According to HSE06, NbVPt4 in Pmmm has a theoretical energy gap of 0.00 eV. According to the study of doping limits (r2SCAN, against HSE06's band edges), TiHfBa₂O₆ in Fm3̄m has a p-type doping limit above the VBM of 0.86 eV and an upper limit of the Fermi level under n-type doping, measured down from the CBM of -0.55 eV. At the r2SCAN level, IrRuPb₂O₇ in Imma shows a modulus of rigidity of 94 GPa and a Young's modulus of 236 GPa. At the r2SCAN level, FeMnTaScSi₂ in Pmc2₁ shows an incompressibility of 148 GPa.